compound & symmetry & theory & result \\
\hline
ordered Hf₀.₅Ti₀.₅PdCuIn & #115 & DFT-r2SCAN & resistivity times mean free path along worst axis 18.8 ×10⁻¹⁶ Ω m² \\
BiNi₄Sc & #216 & DFT-r2SCAN & states at the Fermi level 1.01 per eV per atom \\